DFT (r2SCAN) predicts that Li3Mn4Co5Sb4 (P-43m) has an elastic shear modulus of 64 GPa and an elastic modulus (E) of 160 GPa.
r2SCAN+rVV10 gives TiZr2GeO8 (I-4) an elastic shear modulus of 52 GPa and an elastic modulus (E) of 145 GPa.
r2SCAN+rVV10 gives HfOSe (P213) an elastic shear modulus of 62 GPa and an elastic modulus (E) of 164 GPa.
r2SCAN+rVV10 predicts that InCdSbTe (R3m) has an elastic shear modulus of 18 GPa and an elastic modulus (E) of 47 GPa.